Simulation summary

Mo(NH3)F2* → Mo(NH2)(HF)F* on the Mo/N-terminated β-Mo2N(001) surface; RPBE//rev-vdW-DF2; activation barrier from the adsorbed reactant: 1.09 eV
B-doped wurtzite GaN with B on 6.25% of cation sites, zero stress, one Ga45B3N48 special quasirandom structure (SQS); DFT-r2SCAN (remark: not checked against measurements); lattice constant a: 3.144 Å; lattice constant c: 5.124 Å
reaction Rh(CH2CHCCH2)(Cp)* → Rh(Cp)* + CH2CHCCH2* on Rh(211); harmonic transition-state theory on r2SCAN+rVV10//rev-vdW-DF2 (remark: the same calculation in rev-vdW-DF2 missed its lab check on barriers; the slab's lower magnetic state isn't used); log10 of the forward rate constant in s⁻¹ (200 °C): 12.0; log10 of the forward rate constant in s⁻¹ (300 °C): 12.1; log10 of the forward rate constant in s⁻¹ (400 °C): 12.2; log10 of the backward rate constant in s⁻¹ (300 °C, per site at unit coverages): 10.5
polar o-Hf0.5Zr0.5O2 with 9.38% of the cations replaced by Ca and 4.69% of the O sites left vacant as compensation, fully relaxed, one Zr15Hf14Ca3O61 SQS, uniform shift-across (SA) switching path through Pbcm, O passing through the cation planes; HSE06 on r2SCAN+rVV10 geometries (remark: a more distorted form of the stress-free polar phase is lower); computed band gap (at the transition state): 4.80 eV
gas-phase dissociation Al(O)Me → AlO + CH3; r2SCAN-D4//ωB97X-D3(BJ) (remark: not checked against measurements); bond dissociation energy at 0 K: 2.86 eV
gaseous ZnMe(dmae), name: (2-dimethylaminoethoxo)(methyl)zinc; r2SCAN-D4//ωB97X-D3(BJ) (remark: not checked against measurements); vertical ionization energy: 8.18 eV; adiabatic ionization energy (the cation is rearranged): 7.38 eV
free pair of neutral germanium and mercury atoms, b = 0 trajectory on the lowest electronic state found, as a function of relative translational energy; scalar-relativistic MP2 (remark: not checked against measurements); distance of closest approach (at 1 eV): 2.045 Å; distance of closest approach (at 3 eV): 1.891 Å; distance of closest approach (at 10 eV): 1.663 Å; distance of closest approach (at 30 eV): 1.428 Å; distance of closest approach (at 100 eV): 1.164 Å; distance of closest approach (at 300 eV): 0.928 Å
an interstitial O2 molecule in amorphous In-Ga oxide (In:Ga = 1:2), at a site beside a void where it rests at charge 0 as a triplet O2 molecule, with O bonded to no metal, and O bonded to no metal, Fermi level at the conduction band minimum, against O2 gas; HISS (remark: a learned potential made the glass; not checked against measurements, and a related check on crystals missed; without dispersion; one site in one model); formation energy (charge 0): 1.37 eV; formation energy (charge -1): -0.19 eV
gas-phase dissociative electron attachment e⁻ + C6H5Cl → Ph⁻ + Cl, parent molecule: chlorobenzene; r2SCAN-D4//ωB97X-D3(BJ) (remark: not checked against measurements); thermochemical threshold energy at 0 K: 3.16 eV
second intermediate in the aqueous cleavage of the Al-N bond of Al(OH)2(H2O)-NHAl(OH)2(H2O) (a cluster model of AlN) by two HF, 3 further explicit waters, etchant at 1 mol/L, its parts already together, a path on which the metal first binds the new group; at this point: with the bond whole and a new group other than water on the metal; B3LYP-D4/C-PCM; Al-N distance (bond to the leaving group): 2.015 Å
bare W(110) surface, reaction Mo(C6H6)2 → Mo(C6H6)* + C6H6* at a full inhibitor layer of acetylacetone (enol) (bound by Hacac → C5H7O2* + ½ H2; 2.7 per nm²), surface cell area 1.48 nm², p = 10 Pa; transition-state theory on rev-vdW-DF2//r2SCAN+rVV10 (remark: not checked against measurements; a structure isn't fully relaxed; from a constrained structure, not a true saddle; the final products' energy is unknown; the inhibitors move aside, over an unknown barrier; with estimated vibrations); log10 of the net rate per site in s⁻¹, ignoring competing reactions (150 °C): -65.3; log10 of the net rate per site in s⁻¹, ignoring competing reactions (250 °C): -53.1; log10 of the net rate per site in s⁻¹, ignoring competing reactions (350 °C): -44.8
Ge wet-etch step modeled by Ge-Ge cleavage of the GeHF2-GeH3 cluster with HF in water, associative pathway, 3 additional explicit waters, etchant concentration 1 mol/L; PBE0-D3(BJ)/SMD//B3LYP-D4 (remark: this method missed its lab check; the change with temperature is unreliable; the vibrations don't confirm a saddle; ωB97M-V's barriers for Ge and SiGe are far above those from measured etch rates); log10 of the Eyring rate per bond in s⁻¹ (80 °C, 1 mol/L of etchant): -12.4
gaseous CuCp(NH3), name: ammine(cyclopentadienyl)copper; ωB97X-D3(BJ); Hirshfeld charge on the Cu atom: 0.30 e; Hirshfeld charge on the cyclopentadienyl ligand: -0.49 e; Hirshfeld charge on the ammine ligand: 0.19 e
Cu(111) + 27.3 O/nm² (adsorbed on the bare surface), reaction H2O(g) → O(surface) + H2(g), simulation cell with a 0.66 nm² cross-section parallel to the surface; rev-vdW-DF2//r2SCAN+rVV10 (remark: r2SCAN+rVV10 missed its lab check; a rebuilt layer, which a real surface needn't reach; its electronic state is in doubt); mean reaction energy (from zero up to this coverage): 1.08 eV
gas-phase reaction SiH3N(C(CH3)(NCH(CH3)2))(CH(CH3)2) → HiPr-amd + SiH2, HiPr-amd: N,N'-diisopropylacetamidine; optB88-vdW//PBE0-D3(BJ) (remark: not checked against measurements); reaction enthalpy at 298 K: 264.8 kJ/mol
amorphous In-Ga-Zn oxide (In:Ga:Zn = 2:1:3), In atom (neighbours O at 2.06, 2.06, 2.12, 2.19 and 2.34 Å; nearest metal Ga at 2.93 Å; 2.27 Å from the defect) at an O vacancy (charge +1; the missing O was bonded to 2 In, 1 Ga and 1 Zn; nearest metals Ga at 1.8 Å, In at 2.3 Å, In at 2.4 Å, Zn at 2.5 Å and Ga at 3.2 Å); HSE06 on r2SCAN geometries (remark: not checked against measurements; a learned potential made the glass; it may ionize in a larger cell; this method's Ga and In couplings were 30 to 70% too small in two measured radicals; the isotropic part lacks core polarization; this form is never the stable one in HSE06); isotropic ¹¹⁵In hyperfine coupling: 401 MHz; principal ¹¹⁵In hyperfine value (smallest in size): 386 MHz; principal ¹¹⁵In hyperfine value (middle in size): 387 MHz; principal ¹¹⁵In hyperfine value (largest in size): 431 MHz
gas-phase reaction LaCp3(NCMe) → LaCp3 + MeCN, NCMe: acetonitrile; a collision-limit estimate on CCSD(T)//PBE0-D3(BJ) (remark: not checked against measurements); log10 of an upper bound on the high-pressure rate constant in s⁻¹ (200 °C): 9.4; log10 of an upper bound on the high-pressure rate constant in s⁻¹ (300 °C): 10.8; log10 of an upper bound on the high-pressure rate constant in s⁻¹ (400 °C): 11.7
a-InGaZnO4 obtained at a quenching rate of 270 K ps⁻¹, In atom (bonded to 6 O; 2.61 Å from the defect) at interstitial H (charge +1; as a hydroxyl; nearest metals Zn at 2.5 Å, Ga at 2.6 Å, In at 2.6 Å, Zn at 2.9 Å and In at 3.1 Å); LAK on r2SCAN geometries (remark: such values missed their lab check, which had only other elements; a learned potential made the glass); quadrupole coupling C_Q of ¹¹⁵In: -150 MHz
acetic acid adsorbed on diamond(100)-(2×1), with one H on each dimer atom, coverage 0.99 per nm², intact; r2SCAN+rVV10; net Bader charge on the adsorbate: -0.01 e; vacuum level shift on adsorption: -0.10 eV
the gas-phase ion-pair formation e⁻ + BMe(OMe)2 → BMe(OMe)⁺ + OCH3⁻ + e⁻; ωB97M-V//ωB97X-D3(BJ) (remark: not checked against measurements); thermochemical threshold energy at 0 K: 9.86 eV
unsupported (011) nanosheet comprising 8 cationic layers of m-ZrO2 (P21/c), 3 HF(ads) per side per cell, cell area 38 Å²; r2SCAN+rVV10 (remark: not checked against measurements); mean bond length of F bound to 1 cation (at the surface): 1.98 Å; mean Bader charge of F bound to 1 cation (at the surface): -0.74 e; mean bond length of F bound to 2 cations (at the surface): 2.14 Å; mean Bader charge of F bound to 2 cations (at the surface): -0.77 e; mean bond length of O bound to 3 cations (at the surface): 2.09 Å; mean Bader charge of O bound to 3 cations (at the surface): -1.31 e
bare Mo(110) surface, inhibitor layer of p-toluidine (bound by toluidine → C7H8N* + ½ H2), A = 1.54 nm², θ = 0.7 molecules nm⁻²; r2SCAN+rVV10; work function: 3.80 eV
amorphous organosilicate dielectric (SiCOH) with a CH2 bridge fraction of 0.25 (model composition Si32C16O48H32), reaction Si-C + HF → Si-F + H-C of one molecule with one Si-C bond, lowest located in a site search for this bond type; r2SCAN+rVV10 (remark: barely checked against measurements; the glass is a bond-switching model; probably about 0.2 eV too low, to judge by coupled cluster on molecules); transition-state energy (relative to the free gas and the empty glass): 1.06 eV
oxygen-vacancy–sulfur complex near the amorphous SiO2/amorphous InGaZnO4 interface (model no. 2), z = 6.6 Å into amorphous InGaZnO4, with z = 0 at interface 1; DFT-HSE06 (remark: one site in one model; a nearby site is lower; a lower state of another sort isn't counted; a lower structure may be missing; not checked against measurements); binding energy (positive if bound) relative to a free S atom (charge +2 before and after): 3.74 eV; binding energy (positive if bound) relative to a free S atom (Fermi level at the VBM of amorphous InGaZnO4): 3.74 eV; binding energy (positive if bound) relative to a free S atom (Fermi level at mid-gap of amorphous InGaZnO4): 3.74 eV